HSE06 (relaxed in HSE06) predicts that F on O's site in amorphous Ga-Zn oxide (Ga:Zn = 5:1) (at an O site originally bonded to Ga at 1.81 Å, Ga at 1.87 Å, Ga at 1.96 Å) (remark: a learned potential made the glass; not checked against measurements; one site in one model) has an energy change on filling the oxygen vacancy from ½F$_{2}$ (charge 0 before and +1 after, Fermi level at the conduction band edge, negative if favourable) of -3.51 eV and an energy change on filling the oxygen vacancy from ½F$_{2}$ (charge +2 before and +1 after, Fermi level at the conduction band edge, negative if favourable) of -5.26 eV.
PBE0-D3(BJ)/SMD//B3LYP-D4 with no outer waters gives the aqueous conversion of [Ce(NO3)(H2O)8]²⁺ (capped square antiprismatic, doublet, ligand bound by 1 O) to [Ce(NO3)(H2O)6]²⁺ (dodecahedral, doublet, ligand bound by 2 O) (balanced by liquid water; ligand, in any protonation state: nitrate) (remark: not checked against measurements) a change in standard Gibbs free energy at 25 °C of -15.4 kJ/mol.
HISS predicts that an O vacancy near the interface of a SiO$_{2}$ layer on top of Si$_{3}$N$_{4}$ (site in the amorphous SiO$_{2}$ film, 1.5 Å off interface 1, CN = 2 (Si)) (remark: one site in one model; shallow levels aren't counted; includes a wider rearrangement of the stack) has a stable charge state at the VBM of amorphous Si$_{3}$N$_{4}$ of 2 e and a stable charge q with the Fermi energy at the amorphous Si$_{3}$N$_{4}$ conduction-band edge of 0.00 e.
ωB97X-D3(BJ) gives gaseous PO(OH)2 (name: dihydroxooxophosphorus) a length of the shortest bond between central P and ligand O of 1.474 Å, a maximum P–O distance (central atom to ligand) of 1.606 Å, a smallest angle between two P–O bonds at the same P atom of 97 ° and a widest angle at phosphorus between two P–O bonds of 117 °.
transition-state theory on r2SCAN+rVV10 (no better than guessing on published processes) gives the initial uptake of (cyclopentadienyl)tris(dimethylamido)hafnium after the inhibitor butyl(dimethylamino)dimethylsilane (100 Pa; a full layer wherever it stays) on clean copper (111) versus OH-terminated amorphous SiO$_{2}$ (4.1 OH/nm²) (precursor pressure of 10 Pa) (remark: this method missed its lab check on sticking probabilities; first steps on ideal surfaces, not a film's selectivity; one patch of a glass that a learned potential made; the slab has a lower form; this approach missed its lab check on selectivity; uptake on Cu(111) is rough; uptake on SiO2 is rough) a base-10 logarithm of the uptake rate on Cu(111) relative to SiO$_{2}$ at 150 °C of 1.9, a base-10 logarithm of the uptake rate on Cu(111) relative to SiO$_{2}$ at 250 °C of 1.9 and a base-10 logarithm of the uptake rate on Cu(111) relative to SiO$_{2}$ at 350 °C of 9.7.
rev-vdW-DF2//r2SCAN+rVV10 gives the reaction O-SiHCl2* + H2O → O-SiHCl(OH)* + HCl (co-reactant's ligand exchange; following O-H* + SiHCl3 → O-SiHCl2* + HCl; the grafted Si is bonded to one O of the surface) on amorphous InGaZnO$_{4}$ with 6.9×10¹⁴ OH/cm² (1.16 nm² simulation cell) (remark: r2SCAN+rVV10 missed its lab check on barriers; a higher saddle may lie on the way; a lower path may exist; one patch of a glass that a learned potential made; the saddle covers only part of the step) a barrier height referenced to the adsorbed state of 1.17 eV, a relative energy of the transition state (zero = separated reactants) of 0.43 eV and a reverse activation energy from the adsorbed products of 0.65 eV.
r2SCAN gives F on O's site in amorphous In-Ga-Zn oxide (In:Ga:Zn = 2:1:1) (charge +1, as a fluoride ion, with F bonded to Zn at 2.15 Å, In at 2.27 Å, In at 2.30 Å, Zn at 2.35 Å) (remark: a learned potential made the glass) a wavenumber of the highest harmonic normal mode of the defect in a frozen host of 313 cm^-1 and a Bader charge of that F of -0.81 e.
ωB97M-V//ωB97X-D3(BJ) gives dissociative ionization of gas-phase FeCl(CO)$_{4}$ by electron impact to give Fe(CO)$_{4}$⁺ + Cl + 2e⁻ (remark: not checked against measurements; a ground state's spin is unsure) a reaction threshold energy from thermochemistry at 0 K of 10.20 eV.
ωB97M-V//ωB97X-D3(BJ) predicts that gaseous ZnH(SiH3) (name: hydrido(silyl)zinc) (remark: not checked against measurements) has a VIE of 9.64 eV, an adiabatic ionization energy of 9.08 eV, an adiabatic electron affinity (EA_a) of 0.04 eV and a vertical photodetachment energy of the anion of 0.67 eV.
RPBE-D3//r2SCAN+rVV10 predicts that HF precursor or reactant on an unpassivated monoclinic ZrO$_{2}$($\bar{1}$11) surface (molecular adsorbate, areal density 0.75 nm⁻²) (remark: not checked against measurements; at best metastable, as a reacted form is lower in r2SCAN+rVV10) has an adsorption energy, negative when adsorption is favourable of -0.19 eV.
ωB97M-V//ωB97X-D3(BJ) gives the gas-phase dissociation SnMe2Br2⁺ → SnMeBr2⁺ + CH3 (remark: not checked against measurements) a dissociation energy at 0 K of 1.03 eV.
rev-vdW-DF2 predicts that Co(tmeda)Cl adsorbed on Co/Si-terminated CoSi(100) precovered with 15.4 Si per nm² (1.56 nm² cell, tmeda: tetramethylethylenediamine) (remark: the surface itself rearranges; an adsorbed state may be short-lived; the layer is metastable) has a net Bader charge of the adsorbate of -0.40 e, a work-function difference between the surface with and without the adsorbate of -0.80 eV and a highest harmonic wavenumber of the adsorbate of 3059 cm^-1.